First-principles data

Compound & Case & Functional & Remark & Transition-state energy referenced to the vapour-phase reactant [eV] \\
\hline
reaction Al(C2H5)2(EtCp)* → Al(C2H5)(EtCp)* + C2H5* on Al/Ni-terminated NiAl(110) & - & r²SCAN+rVV10//rev-vdW-DF2 & the same calculation in rev-vdW-DF2 missed its lab check; the path may not begin at the reactant's pose & -1.31 \\
the reaction SiH3OC(CH3)(CHC(CH3)(O))* → acac* + SiH3* on Mo(321) & acac: acetylacetonate & r²SCAN+rVV10//rev-vdW-DF2 & the same calculation in rev-vdW-DF2 missed its lab check; it probably has a faster way to split & -4.54 \\